an isolated pair of neutral N and I atoms, lowest electronic state found, head-on collision, by centre-of-mass energy by scalar-relativistic Hartree-Fock (remark: not checked against measurements) => minimum interatomic separation R_min in a collision at 1 eV 1.745 angstrom, minimum interatomic separation R_min in a collision at 3 eV 1.598 angstrom, minimum interatomic separation R_min in a collision at 10 eV 1.396 angstrom, minimum interatomic separation R_min in a collision at 30 eV 1.187 angstrom, minimum interatomic separation R_min in a collision at 100 eV 0.932 angstrom, minimum interatomic separation R_min in a collision at 300 eV 0.680 angstrom
Ga + Tc system (two neutral atoms in free space), lowest state found, head-on (180° c.m. scattering), c.m. energies by scalar-relativistic ωB97M-V (remark: not checked against measurements) => minimum interatomic separation R_min in a collision at 1 eV 1.878 angstrom, minimum interatomic separation R_min in a collision at 3 eV 1.771 angstrom, minimum interatomic separation R_min in a collision at 10 eV 1.576 angstrom, minimum interatomic separation R_min in a collision at 30 eV 1.351 angstrom, minimum interatomic separation R_min in a collision at 100 eV 1.078 angstrom, minimum interatomic separation R_min in a collision at 300 eV 0.837 angstrom
Cd + Os system (two neutral atoms in free space), lowest state found, head-on (180° c.m. scattering), c.m. energies by scalar-relativistic r2SCAN (remark: not checked against measurements; lacks spin-orbit coupling, which matters here) => minimum interatomic separation R_min in a collision at 1 eV 2.146 angstrom, minimum interatomic separation R_min in a collision at 3 eV 2.008 angstrom, minimum interatomic separation R_min in a collision at 10 eV 1.775 angstrom, minimum interatomic separation R_min in a collision at 30 eV 1.520 angstrom, minimum interatomic separation R_min in a collision at 100 eV 1.230 angstrom
Ag + I system (two neutral atoms in free space), lowest state found, head-on (180° c.m. scattering), c.m. energies by scalar-relativistic Hartree-Fock (remark: not checked against measurements) => minimum interatomic separation R_min in a collision at 1000 eV 0.728 angstrom, minimum interatomic separation R_min in a collision at 3000 eV 0.525 angstrom
isolated neutral Ni–Ni atom pair, lowest state found, head-on (180° c.m. scattering), c.m. energies by scalar-relativistic MP2 (remark: not checked against measurements; far from CCSD(T), as second order isn't enough) => minimum interatomic separation R_min in a collision at 3 eV 1.456 angstrom, minimum interatomic separation R_min in a collision at 10 eV 1.329 angstrom
Ge + Br system (two neutral atoms in free space), lowest state found, head-on (180° c.m. scattering), c.m. energies by scalar-relativistic CCSD(T) (remark: not checked against measurements) => minimum interatomic separation R_min in a collision at 1 eV 1.761 angstrom, minimum interatomic separation R_min in a collision at 3 eV 1.690 angstrom, minimum interatomic separation R_min in a collision at 10 eV 1.537 angstrom, minimum interatomic separation R_min in a collision at 30 eV 1.326 angstrom, minimum interatomic separation R_min in a collision at 100 eV 1.051 angstrom, minimum interatomic separation R_min in a collision at 300 eV 0.816 angstrom
an isolated pair of neutral Ne and Mn atoms, lowest electronic state found, head-on collision, by centre-of-mass energy by scalar-relativistic LDA (remark: not checked against measurements) => minimum interatomic separation R_min in a collision at 1 eV 1.840 angstrom, minimum interatomic separation R_min in a collision at 3 eV 1.582 angstrom, minimum interatomic separation R_min in a collision at 10 eV 1.322 angstrom, minimum interatomic separation R_min in a collision at 30 eV 1.082 angstrom, minimum interatomic separation R_min in a collision at 100 eV 0.811 angstrom, minimum interatomic separation R_min in a collision at 300 eV 0.585 angstrom
Xe + Bi system (two neutral atoms in free space), lowest state found, head-on (180° c.m. scattering), c.m. energies by scalar-relativistic r2SCAN (remark: not checked against measurements; lacks spin-orbit coupling, which matters here) => minimum interatomic separation R_min in a collision at 1 eV 2.938 angstrom, minimum interatomic separation R_min in a collision at 3 eV 2.445 angstrom, minimum interatomic separation R_min in a collision at 10 eV 2.043 angstrom, minimum interatomic separation R_min in a collision at 30 eV 1.710 angstrom, minimum interatomic separation R_min in a collision at 100 eV 1.357 angstrom